Calculated properties

Crystal  Symmetry  Case  Theory  Remark  Result
m-ZrO2  -  Mn_Zr, charge 0, spin 3/2, about C1 symmetry, nucleus: Mn with 6 O at 1.84 to 2.16 Å, part of the defect and with the most spin  HSE06  not checked against measurements  nuclear quadrupole coupling constant of ⁵⁵Mn -16.5 MHz; electric field gradient asymmetry parameter 0.86
zinc blende Si0.5Ge0.5  -  Mn_Si, an ordered alloy, charge 0, spin 3/2, about C3v symmetry, nucleus: Mn with 4 Ge at 2.45 to 2.51 Å, part of the defect and with the most spin  HSE06  not checked against measurements; may be spin-contaminated; sensitive to the k-mesh; rough, as it's sensitive to the k-mesh  nuclear quadrupole coupling constant of ⁵⁵Mn -59.8 MHz; electric field gradient asymmetry parameter 0.00
tetragonal SrTiO3  I4/mcm, #140  Mn_Ti, charge 0, spin 3/2, about C1 symmetry, nucleus: Mn with 6 O at 1.86 to 1.96 Å, part of the defect and with the most spin  PBEsol on HSE06 geometries  not checked against measurements; some of the distortion may be the host's own; its structure isn't quite that of the measured centre  nuclear quadrupole coupling constant of ⁵⁵Mn 0.83 MHz
rutile SnO2  P42/mnm  Mn on Sn's site, charge -1, spin 2, about C2h symmetry, nucleus: Mn with 6 O at 1.95 to 2.12 Å, part of the defect and with the most spin  DD-PBE0 on HSE06 geometries  not checked against measurements  nuclear quadrupole coupling constant of ⁵⁵Mn 66.8 MHz